1. MgMn4ZnSe6 (Amm2): r2SCAN meta-GGA (remark: doubtful: the cell and its end members may not have kept one structure) energy of mixing from MgMn5Se6 and MgZn5Se6 in the P-62m structure 0.977 meV/atom